Computed values

Task: estimate the LAK result for LuPtAl in Pnma (r2SCAN structure, axes b < a < c).
Answer: product ρλ of resistivity and mean free path (constant mean free path, along a) 16.1 ×10⁻¹⁶ Ω m², product ρλ of resistivity and mean free path (constant mean free path, along b) 15.9 ×10⁻¹⁶ Ω m², product ρλ of resistivity and mean free path (constant mean free path, along c) 24.6 ×10⁻¹⁶ Ω m² and product ρλ of resistivity and mean free path (constant mean free path, from the conductivity's mean over directions) 18.1 ×10⁻¹⁶ Ω m²